Simulation summary

| formula | symmetry | case | theory | remark | result |
|---|---|---|---|---|---|
| rhombohedral Ga1 In1 O4 Zn1 | R3m | substitutional Ti on the Zn site (Ti_Zn), ordered cell, q = +2, no phonon-electron scattering, isotropic average | r2SCAN + T-matrix and Boltzmann transport | this method missed its lab check on dopants that give free carriers; the defect's scattering is probably a little low; the real, disordered material conducts heat much less well | critical defect concentration for a 10% drop in κL at 300 K 7e+19 cm⁻³ |
| zinc-blende BP | - | substitutional C on the B site (C_B), charge-neutral, 1 unpaired spin | r2SCAN + T-matrix and Boltzmann transport | this method missed its lab check; leaves out scattering by the defect's spin or reorientation; sensitive to a small gap between the defect's levels | critical defect concentration for a 10% drop in κL at 300 K 6.6e+19 cm⁻³; critical defect concentration for a 50% drop in κL at 300 K 8.8e+20 cm⁻³ |
| Al1 N1 | - | substitutional Pb on the Al site (Pb_Al), charge state +1, free-carrier scattering neglected, directionally averaged | PBEsol (partly with r2SCAN force constants) + T-matrix and Boltzmann transport | the same calculation in r2SCAN missed its lab check on dopants that give free carriers; the defect's scattering is probably a little low; from a small supercell, whose images affect the defect strongly | critical defect concentration for a 10% drop in κL at 300 K 1.4e+18 cm⁻³; critical defect concentration for a 50% drop in κL at 300 K 4.1e+19 cm⁻³ |
| Mg1 O1 | - | substitutional Sc on the Mg site (Sc_Mg), defects of charge +1, ignoring scattering from mobile carriers | PBEsol (partly with r2SCAN force constants) + T-matrix and Boltzmann transport | the same calculation in r2SCAN missed its lab check on dopants that give free carriers; the defect's scattering is probably a little low | critical defect concentration for a 10% drop in κL at 300 K 9.2e+19 cm⁻³ |
| Ga1 N1 | - | substitutional Cu on the Ga site (Cu_Ga), q = -1, S = 1/2, no electron-phonon scattering, orientational average | r2SCAN + T-matrix and Boltzmann transport | this method missed its lab check on dopants that give free carriers; the defect's scattering is probably a little low; leaves out scattering by the defect's spin or reorientation | critical defect concentration for a 10% drop in κL at 300 K 1.9e+18 cm⁻³; critical defect concentration for a 50% drop in κL at 300 K 3.2e+19 cm⁻³ |
| As1 Ga1 | - | substitutional Fe on the Ga site (Fe_Ga), neutral defect with 5 unpaired electrons | r2SCAN + T-matrix and Boltzmann transport | this method missed its lab check; leaves out scattering by the defect's spin or reorientation; the change in the bonds probably reaches beyond the atoms calculated | critical defect concentration for a 10% drop in κL at 300 K 5.8e+19 cm⁻³; critical defect concentration for a 50% drop in κL at 300 K 8.1e+20 cm⁻³ |
| alpha-Al2O3 | - | substitutional As on the Al site (As_Al), defect charge q = 0, orientation-averaged | PBEsol (partly with r2SCAN force constants) + T-matrix and Boltzmann transport | the same calculation in r2SCAN missed its lab check | critical defect concentration for a 10% drop in κL at 300 K 2.9e+19 cm⁻³; critical defect concentration for a 50% drop in κL at 300 K 5.4e+20 cm⁻³ |
| monoclinic HfO2 | P21/c | substitutional N on the O site (N_O), O site with CN = 3, q = -1, excl. free-carrier scattering, direction-averaged | PBEsol (partly with r2SCAN force constants) + T-matrix and Boltzmann transport | the same calculation in r2SCAN missed its lab check on dopants that give free carriers; the defect's scattering is probably a little low; the host's anharmonic force constants fit less well than usual | critical defect concentration for a 10% drop in κL at 300 K 4.2e+20 cm⁻³ |
| 4H-SiC | P63mc | Ag on Si's site, 4H polytype, hexagonal (h) Si site, neutral, 3 unpaired electrons, averaged over directions | HSE06 (partly with r2SCAN force constants) + T-matrix and Boltzmann transport | the same calculation in r2SCAN missed its lab check; leaves out scattering by the defect's spin or reorientation; from a small supercell, whose images affect the defect strongly | critical defect concentration for a 10% drop in κL at 300 K 1.4e+18 cm⁻³; critical defect concentration for a 50% drop in κL at 300 K 4e+19 cm⁻³ |
| Ga1 Sb1 | - | substitutional Si on the Ga site (Si_Ga), defects of charge +1, ignoring scattering from mobile carriers | PBEsol (partly with r2SCAN force constants) + T-matrix and Boltzmann transport | the same calculation in r2SCAN missed its lab check on dopants that give free carriers; the defect's scattering is probably a little low; the host's gap nearly or wholly closes in this functional | critical defect concentration for a 10% drop in κL at 300 K 5.5e+19 cm⁻³ |
| As1 In1 | - | substitutional Hf on the In site (Hf_In), defects of charge +1, ignoring scattering from mobile carriers | HSE06 (partly with r2SCAN force constants) + T-matrix and Boltzmann transport | the same calculation in r2SCAN missed its lab check on dopants that give free carriers; the defect's scattering is probably a little low | critical defect concentration for a 10% drop in κL at 300 K 1.5e+19 cm⁻³; critical defect concentration for a 50% drop in κL at 300 K 2.3e+20 cm⁻³ |
| bixbyite In2O3 | - | substitutional Mg on the In site (Mg_In), In site with C2 symmetry, charge state +1, free-carrier scattering neglected | PBEsol (partly with r2SCAN force constants) + T-matrix and Boltzmann transport | the same calculation in r2SCAN missed its lab check on dopants that give free carriers; the defect's scattering is probably a little low | critical defect concentration for a 10% drop in κL at 300 K 6.3e+19 cm⁻³ |
| zinc-blende GeSi | F-43m | interstitial Ni, ordered model, neutral | r2SCAN + T-matrix and Boltzmann transport | this method missed its lab check; the real, disordered material conducts heat much less well; rough, as an atom is too loosely held to be harmonic | critical defect concentration for a 10% drop in κL at 300 K 3.1e+18 cm⁻³; critical defect concentration for a 50% drop in κL at 300 K 6.4e+19 cm⁻³ |
| diamond-cubic Ge | Fd-3m | In on Ge's site, charge -1, no free-carrier scattering | PBEsol (partly with r2SCAN force constants) + T-matrix and Boltzmann transport | the same calculation in r2SCAN missed its lab check on dopants that give free carriers; the host's gap nearly or wholly closes in this functional | critical defect concentration for a 10% drop in κL at 300 K 1.8e+19 cm⁻³; critical defect concentration for a 50% drop in κL at 300 K 5.5e+20 cm⁻³ |
| monoclinic ZrO2 | P21/c | vacancy on Zr's site, charge -4, no free-carrier scattering, averaged over directions | r2SCAN + T-matrix and Boltzmann transport | this method missed its lab check on dopants that give free carriers; the defect's scattering is probably a little low; the change in the bonds probably reaches beyond the atoms calculated; the host's anharmonic force constants fit less well than usual; a lower structure may have been missed; this charge state may not be the stable one | critical defect concentration for a 10% drop in κL at 300 K 1.7e+19 cm⁻³; critical defect concentration for a 50% drop in κL at 300 K 2.5e+20 cm⁻³ |
| In1 P1 | - | substitutional Be on the In site (Be_In), defects of charge -1, ignoring scattering from mobile carriers | r2SCAN + T-matrix and Boltzmann transport | this method missed its lab check on dopants that give free carriers; the defect's scattering is probably a little low | critical defect concentration for a 10% drop in κL at 300 K 6.2e+18 cm⁻³; critical defect concentration for a 50% drop in κL at 300 K 8.4e+19 cm⁻³ |